r²SCAN gives triclinic K2SbClF6 (P1) a volume of 20.3 Å³/atom.